## baddeleyite-type titania, (010)-oriented surface, 7.3 Å thick film
MACE-MPA-0 (machine-learned potential) results
surface energy σ: 1.29 J/m2
experiment: TiO2 (rutile, P42/mnm): mean surface energy = 2.2 J/m² (surface enthalpy)

## RbK₂LaBr₆ (R3)
r2SCAN meta-GGA results
calculated maximum bandgap in the neighbourhood of the Fermi energy: 4.574 eV
calculated electronic gap between occupied and empty levels: 4.574 eV

## PtAg₂ (P3̄m1), (101̄1)-oriented surface, 4.6 Å thick film
r2SCAN meta-GGA results
average nearest-neighbor distance: 2.698 Å
separation of the film's two opposite outermost atomic planes: 3.597 Å
separation of the closest pair of atoms: 2.626 Å

## YIn₆, film with its surfaces parallel to the (100) planes, ≈10 Å thick, In → Zn substitution at the outermost In sites
HSE06 hybrid DFT results
calculated bandgap: 0.00 eV

## MgNi₂Sb (Fm3̄m)
DFT (PBEsol) results
electronic DOS in a window of about ±0.2 eV centered on the Fermi energy: 0.421 states/eV per atom
Fermi velocity averaged over the Fermi surface: 6.309 10⁵ m/s

## dipotassium tetrafluorozincate (K₂ZnF₄) (I4/mmm)
DFT (PBEsol) results
formation energy from the elements: -2.62 eV/atom

## HMnNiO3 (Cmc21), Al substituting for Mn, 1 in 4
r2SCAN meta-GGA results
total spin magnetic moment of the cell: 4 μ_B
largest local magnetic moment (spin contribution): 3.376 μ_B

## silver metaborate (AgBO₂) (I4̄2d), (110)-oriented surface, 4.9 Å thick film
DFT (PBEsol) results
E_vac − E_VBM: 5.49 eV